Calculated properties

crystal, symmetry, case, functional, remark, result
YF3(010) facet, -, "reaction Y* + CO(g) → Y(CO)* at a top Y atom (originally bonded to 8 F), periodic surface cell, 1.66 nm² in area", ωB97M-V//r2SCAN+rVV10, not checked against measurements, reaction energy of the ligand uptake step -0.42 eV
amorphous In-Zn oxide (In:Zn = 1:2), -, "48 Zn atoms, defect-free, quenched sample 7", HSE06 on r2SCAN geometries, such values missed their lab check; a learned potential made the glass, mean absolute ⁶⁷Zn quadrupolar coupling constant C_Q over all sites 21.7 MHz; magnitude of the ⁶⁷Zn quadrupole coupling constant C_Q averaged over the 36 atoms with 4 O nearest neighbors 21.1 MHz; magnitude of the ⁶⁷Zn quadrupole coupling constant C_Q averaged over the 10 atoms with 5 O nearest neighbors 17.6 MHz
otherwise H-passivated (110) surface of Ge, -, "band of the Si-H stretch of SiH2 bonded to C and Ge (2 modes per cell) at the reacting site after the step SiH3CH3(g) → SiH2CH3* + H* (at two bonded surface atoms (bare Ge and bare Ge)), computational cell 1.4 nm² in area", r2SCAN+rVV10, not checked against measurements; the product may have lower forms, out-of-plane IR intensity per cell 3.9 km/mol
a-InGaZnO4 at a low density of 4.75 g/cm³, -, "O atom (bonded to 1 In and 2 Ga; to 1 In, 2 Ga and 1 Zn without the defect; 3.12 Å from the defect) at an O vacancy (charge +2; the missing O was bonded to 1 In, 1 Ga and 2 Zn; nearest metals Zn at 1.9 Å, Ga at 2.2 Å, In at 2.6 Å, Zn at 2.7 Å and Zn at 3.0 Å)", LAK on r2SCAN geometries, "such values missed their lab check; a learned potential made the glass; includes a lasting rearrangement of the glass; the sign means little, as η is near 1", oxygen-17 quadrupolar coupling C_Q -3.58 MHz
amorphous GaZnO_x (Ga/Zn = 1/1), -, "O atom (neighbours Ga at 1.79 Å (which has 4 O), Zn at 1.94 Å (5 O), Zn at 1.95 Å (4 O)), non-defective cell, melt-quench realization 2, spectrum broadened by 1 eV, photon energies calibrated using the experimental ZnO peak", r2SCAN with half a core hole, not checked against measurements; a learned potential made the glass, O K-edge absorption cross section at the 1st of 3 peaks 1.12 Mb; O K-edge XAS peak cross-section (peak 2 of 3) 1.09 Mb; maximum cross-section of the 3rd of 3 peaks in the O K-edge absorption spectrum 0.49 Mb
C1 Ta1, "Fm-3m, #225", "yttrium substitutional on tantalum, element-rich limits at μi = μi(pure element) or where a vacancy formation energy reaches zero, other compounds neglected", PBEsol on r2SCAN geometries, not checked against measurements, "solution energy of Y under Ta-rich conditions, relative to bulk Y -0.25 eV; solution energy of Y under C-rich conditions, relative to bulk Y -0.68 eV"
clean Ir(111) surface, -, "band of the symmetric Ir-O stretch of O bonded to three Ir (one mode per cell) at the reacting site after the step OH* → O* + H* (earlier: OH is adsorbed alone), computational cell 1.0 nm² in area", DFT (PBEsol), not checked against measurements; the product may have lower forms, out-of-plane IR intensity per cell 3.0 km/mol
amorphous InZnO_x (In/Zn = 1/1), -, "10 O atoms (those within 4 Å of the defect) at an O vacancy holding one H (charge +1; as H on metal; the missing O was bonded to 1 In and 2 Zn; nearest metals Zn at 1.8 Å, Zn at 1.9 Å, In at 2.4 Å, In at 3.4 Å and Zn at 3.5 Å)", DFT (r2SCAN), "not checked against measurements; a learned potential made the glass; without the cell's charged background, about 0.2 eV higher per unit of positive charge", mean initial-state chemical shift in O 1s binding energy with respect to the same sites in the defect-free host 0.06 eV
Rh1 Si1, "Pnma, #62", "silver diffusing by the vacancy mechanism, Si sublattice, paired with V_Si, lattice parameters b < a < c, rich limits at the elemental references or the onset of spontaneous vacancy formation, other compounds not considered", DFT (r2SCAN), this method missed its lab check; diffusion in real samples may be far faster, activation energy for diffusion including vacancy formation in the rhodium-rich limit 1.74 eV; activation energy for diffusion including vacancy formation in the silicon-rich limit 3.44 eV
bare Cu(111), -, "N atom (bonded to 2 H and Si, and to Cu of the surface) of intact adsorbed SiMe3(NH2), coverage 1.14 per nm²", RPBE ΔSCF on r2SCAN+rVV10 geometries, not checked against measurements, "core-level N 1s binding-energy shift (relative to N bonded to 2 H and Si in gaseous SiMe3(NH2), after adding the adsorbate-free surface's work function) -0.49 eV"
Ru(acac)3* on Ru(0001) with 13.2 Al* per nm², -, "1.59 nm² cell, acac: acetylacetonate", r2SCAN+rVV10//rev-vdW-DF2, the same calculation in rev-vdW-DF2 missed its lab check on clean surfaces; the surface itself rearranges; the search may have missed a lower arrangement of the layer, chemisorption or physisorption energy (negative if bound) -2.92 eV; coverage-induced change in adsorption energy from the clean surface (positive if weaker) 0.88 eV
diffusion of the pair of substitutional Al and a vacancy on Ti sites along the (131) twin boundary in C54 TiSi2, -, "axes labelled shortest to longest as a, b, c", DFT (r2SCAN), not checked against measurements, energy change on moving the defect from bulk TiSi2 to the boundary (negative if energetically favourable) -1.68 eV